## Ga₂AlInAs₃Sb in Cm, No. 8
HSE06 results
remark: doubtful: it includes the strain energy of another functional's geometry
energy relative to the composition-weighted average of Ga₂Al₂As₃Sb and Ga₂In₂As₃Sb in their Cmm2 forms: 4.332 meV/atom